Simulation summary

When InGa3N2As2 (Pm, #6) (uniaxially strained by +1% along [010]) is calculated with r2SCAN meta-GGA, the calculated band-gap energy is 0.00 eV. We ran DFT-LDA on TiSi2O6 (C222, #21) and found that its atomic volume is 15.3 A^3/atom.